Computed values

With DFT-PBEsol, we obtain for the point defect Rh_In in Cu3Au-type InPt3 (1 out of 8) a DOS within ~0.4 eV of EF of 0.850 states/eV per atom.
With rVV10, we obtain for the neutral point defect V_S (site 1 of 2) in Pt3S2Se2Te2 [P3m1] (36-site supercell) a DOS within ~0.4 eV of EF of 0.391 states/eV per atom.
Calculations on a neutral In vacancy in Sr3RhIn3Sn2 [P31m] (27-atom cell) with r2SCAN+SOC (remark: doubtful: the average over energy may be far from the value at the Fermi level itself, and can even change the other way) yield a DOS within ~0.4 eV of EF of 0.504 states/eV per atom.
Calculations on Mn2CoAl3 intermetallic [P4/mmm] with vdW-DF2 yield a DOS within ~0.4 eV of EF of 0.534 states/eV per atom, a spin polarisation near the Fermi level of -23.66 % and a largest atomic spin magnetic moment of 2.253 Bohr magnetons.
Calculations on the point defect Zn_Al in NiAs-type aluminum arsenide [P6_3/mmc] (1 out of 18) with DFT (r2SCAN) yield a DOS within ~0.4 eV of EF of 0.231 states/eV per atom.
With DFT-PBEsol, we obtain for a neutral Co vacancy (next to 9 Co and 3 Fe) in FeCo3 [R-3m] (36-atom cell) a DOS within ~0.4 eV of EF of 1.234 states/eV per atom, a spin polarisation near the Fermi level of -38.48 %, a total magnetization of the cell of 63 Bohr magnetons and a largest atomic spin magnetic moment of 2.338 Bohr magnetons.
Calculations on the neutral point defect V_P in In4PAs3 [R-3m] (32-site supercell) with hybrid DFT (HSE06) yield a DOS within ~0.4 eV of EF of 0.322 states/eV per atom.
Calculations on the neutral point defect Ca_Pd in calcium rhodium palladium nitride Ca2RhPdN [P4/mmm] (40-site supercell) with r2SCAN+SOC (remark: doubtful: the average over energy may be far from the value at the Fermi level itself, and can even change the other way) yield a DOS within ~0.4 eV of EF of 0.389 states/eV per atom.